First-principles data

According to GGA-PBEsol, the band of the C-H stretch of CH2 bonded to C and N (the lower in wavenumber of 2 such; one mode per cell) at the reacting site before the step O-Hf(NEtMe)(OH)2* + H2O → O-Hf(OH)3* + HNEtMe (earlier: Hf(NEtMe)4 binds at O-H and loses NEtMe as HNEtMe, then H2O replaces the grafted group's NEtMe with OH, releasing HNEtMe (twice)) on α-cristobalite SiO2(101) surface with 4.9 single silanol groups per nm² (1.6 nm² cell) (remark: not checked against measurements; rough, from few k-points) has an IR intensity per cell summed over both in-plane directions of 8.8 km/mol.